{"formula": "RaHg2P2", "sg": "P-3m1", "xc": "WC", "electronic density of states near the Fermi level (within about 0.2 eV) [states/eV per atom]": 0.074}
{"formula": "tetragonal CrB", "sg": "I41/amd", "case": "at 5 GPa", "xc": "r2SCAN", "electronic density of states near the Fermi level (within about 0.2 eV) [states/eV per atom]": 0.484}
{"formula": "CoPdNi2Si4", "sg": "Pm", "case": "+1.5% (001) biaxial strain", "xc": "HSE06", "electronic density of states near the Fermi level (within about 0.2 eV) [states/eV per atom]": 0.160}
{"formula": "Mg3Pd4Ga2", "sg": "P-3m1", "xc": "HSE06", "electronic density of states near the Fermi level (within about 0.2 eV) [states/eV per atom]": 0.292}
{"formula": "Fe2Co3Ga", "sg": "C2/m", "xc": "PBEsol", "electronic density of states near the Fermi level (within about 0.2 eV) [states/eV per atom]": 0.761, "spin polarisation in the vicinity of the Fermi level [%]": -46.22, "highest spin moment of any atom [μ_B]": 2.538}
{"formula": "Sc6O", "sg": "P-31m", "case": "-1.2% (0001) biaxial strain", "xc": "r2SCAN+rVV10", "electronic density of states near the Fermi level (within about 0.2 eV) [states/eV per atom]": 1.433}
{"formula": "Hf3TaCu4", "sg": "P4/mmm", "xc": "PBEsol", "electronic density of states near the Fermi level (within about 0.2 eV) [states/eV per atom]": 1.165}
{"formula": "Cr3Co", "sg": "Pm-3n", "case": "+1.6% uniaxial strain along [001]", "xc": "mBEEF", "electronic density of states near the Fermi level (within about 0.2 eV) [states/eV per atom]": 0.902, "spin polarisation in the vicinity of the Fermi level [%]": 0.98, "highest spin moment of any atom [μ_B]": 1.345}
{"formula": "MgAuP", "sg": "P63/mmc", "case": "under 12 GPa pressure", "xc": "rSCAN", "electronic density of states near the Fermi level (within about 0.2 eV) [states/eV per atom]": 0.091}
{"formula": "Ga4N2AsSb", "sg": "P3m1", "xc": "PBEsol", "electronic density of states near the Fermi level (within about 0.2 eV) [states/eV per atom]": 0.219}
{"formula": "TaSe2", "sg": "Fmm2", "case": "-1% biaxial strain in the (010) plane", "xc": "HSE06+D3(BJ)", "electronic density of states near the Fermi level (within about 0.2 eV) [states/eV per atom]": 0.621, "Fermi velocity averaged over the Fermi surface [10⁵ m/s]": 3.472, "total energy per atom referenced to zero strain [meV/atom]": 3.261, "average of the two in-plane principal stresses (tension taken as positive) [GPa]": -2.497}
{"formula": "Cd2SnCuSe4", "sg": "Imm2", "xc": "LDA", "electronic density of states near the Fermi level (within about 0.2 eV) [states/eV per atom]": 0.321}
{"formula": "Ca2TiBiO6", "sg": "R3", "case": "on the lattice of Ca2SnBiO6", "xc": "PBEsol", "electronic density of states near the Fermi level (within about 0.2 eV) [states/eV per atom]": 0.399}
{"formula": "BaCa2Sn", "sg": "Cmcm", "xc": "BEEF-vdW", "electronic density of states near the Fermi level (within about 0.2 eV) [states/eV per atom]": 0.531}
{"formula": "Fe6GaGe", "sg": "P4/mmm", "case": "+1.5% (001) biaxial strain", "xc": "rSCAN", "electronic density of states near the Fermi level (within about 0.2 eV) [states/eV per atom]": 0.439, "spin polarisation in the vicinity of the Fermi level [%]": 9.13, "highest spin moment of any atom [μ_B]": 2.632, "total energy per atom referenced to zero strain [meV/atom]": 1.878, "average of the two in-plane principal stresses (tension taken as positive) [GPa]": 1.882}
{"formula": "Sc2GeO2", "sg": "I4/mmm", "xc": "r2SCAN", "electronic density of states near the Fermi level (within about 0.2 eV) [states/eV per atom]": 0.251}
{"formula": "Nb2S3Te", "case": "isolated sheet, εxx = +1.6%, other strain components zero, x ∥ shortest lattice vector", "xc": "r2SCAN+rVV10", "electronic density of states near the Fermi level (within about 0.2 eV) [states/eV per atom]": 0.727}
{"formula": "Cr2InC", "sg": "R3m", "xc": "LDA", "electronic density of states near the Fermi level (within about 0.2 eV) [states/eV per atom]": 0.975, "Fermi velocity averaged over the Fermi surface [10⁵ m/s]": 2.291}
{"formula": "Mo2GaC MAX phase", "case": "+1.5% [11-20] uniaxial strain, lateral dimensions fixed", "xc": "optB86b-vdW", "electronic density of states near the Fermi level (within about 0.2 eV) [states/eV per atom]": 0.593}
{"formula": "TaCu3", "sg": "Fm-3m", "xc": "PBEsol+SOC", "electronic density of states near the Fermi level (within about 0.2 eV) [states/eV per atom]": 0.383, "Fermi velocity averaged over the Fermi surface [10⁵ m/s]": 4.234}
{"formula": "NbW4Mo5", "sg": "P4/mmm", "xc": "PBEsol", "remark": "doubtful", "electronic density of states near the Fermi level (within about 0.2 eV) [states/eV per atom]": 0.601}
{"formula": "La2Fe2CoPtB4", "sg": "C222", "case": "+1.5% [001] uniaxial strain, lateral dimensions fixed", "xc": "vdW-DF3-opt1", "electronic density of states near the Fermi level (within about 0.2 eV) [states/eV per atom]": 0.492}
{"formula": "Ag9Li", "sg": "P4/m", "xc": "r2SCAN", "electronic density of states near the Fermi level (within about 0.2 eV) [states/eV per atom]": 0.268}
{"formula": "Ba2Co2Rh2As3P", "sg": "C2", "case": "under 4.5 GPa pressure", "xc": "PBEsol", "electronic density of states near the Fermi level (within about 0.2 eV) [states/eV per atom]": 0.738}